Computed values

* RuAl in Pm-3m, Hf on Al's site: PBEsol (remark: not checked against measurements) formation energy relative to that of Hf's most stable site (extreme Ru-rich limit, where a native defect costs no energy) 0.00 eV, formation energy relative to that of Hf's most stable site (extreme Al-rich limit, where a native defect costs no energy) 0.00 eV, formation energy relative to that of Hf's most stable site (chemical potentials midway between their two extremes) 0.00 eV
* moly disilicide in I4/mmm, substitutional Hf impurity at the Si site: r2SCAN (remark: not checked against measurements) formation energy relative to that of Hf's most stable site (extreme Mo-rich limit, where a native defect costs no energy) 0.00 eV, formation energy relative to that of Hf's most stable site (extreme Si-rich limit, where a native defect costs no energy) 5.69 eV, formation energy relative to that of Hf's most stable site (chemical potentials midway between their two extremes) 1.26 eV
* copper dialuminide in I4/mcm, off-center Hf on the Cu site: PBEsol (remark: not checked against measurements; a host atom left its site as it relaxed; may depend on the cell's size) formation energy relative to that of Hf's most stable site (extreme Cu-rich limit, where a native defect costs no energy) 2.69 eV, formation energy relative to that of Hf's most stable site (extreme Al-rich limit, where a native defect costs no energy) 1.36 eV, formation energy relative to that of Hf's most stable site (chemical potentials midway between their two extremes) 2.02 eV
* cobalt disilicide in Fm-3m, substitutional Hf impurity at the Si site: PBEsol (remark: not checked against measurements) formation energy relative to that of Hf's most stable site (extreme Co-rich limit, where a native defect costs no energy) 0.03 eV, formation energy relative to that of Hf's most stable site (extreme Si-rich limit, where a native defect costs no energy) 0.46 eV, formation energy relative to that of Hf's most stable site (chemical potentials midway between their two extremes) 0.25 eV